First-principles data

compound	case	theory	remark	result
solid CdCl2	layered structure, space group R-3m, 1 formula unit per primitive cell	r²SCAN-D4//rev-vdW-DF2	the same calculation in rev-vdW-DF2 missed its lab check on differences between like compounds; melting and decomposition are ignored	log10 of the vapor pressure in Pa (25 °C) -17.9; log10 of the vapor pressure in Pa (400 °C) -0.4; log10 of the vapor pressure in Pa (450 °C) 0.5; log10 of the vapor pressure in Pa (500 °C) 1.4; sublimation temperature at a vapor pressure of 1 Torr 827 K
solid Ga(acac)(Me)2	molecular crystal, sp. gr. P-1, Z(primitive) = 2, assumed isotypic with the In analogue	r²SCAN-D4//rev-vdW-DF2	the same calculation in rev-vdW-DF2 missed its lab check on differences between like compounds; melting and decomposition are ignored; this method overstates metal-organics' vapor pressures, on average over tenfold	log10 of the vapor pressure in Pa (-50 °C) -0.9; log10 of the vapor pressure in Pa (0 °C) 2.3; log10 of the vapor pressure in Pa (25 °C) 3.4; log10 of the vapor pressure in Pa (50 °C) 4.4; sublimation temperature at a vapor pressure of 1 Torr 270 K